Computed values

HISS gives a Si vacancy with 3 N in place of 3 C beside it near the interface of nitrided SiO2 on the polar faces of 4H-SiC (3.2 Å into the 4H-SiC from interface 1 (4H-SiC Si face (0001), SiO₂ nitrided)) (remark: one site in one model; the same calculation in HSE06 missed its lab check) a transition level above valence band of 4H-SiC (+1/0) of 1.83 eV and a transition level above valence band of 4H-SiC (0/-1) of 1.98 eV.